Computed values

SnGeO4 in Pnc2 by rigid-ion Morse (force field) -> E_mix (ref. SnO2 and GeO2, both Pbcn) 21.99 meV per atom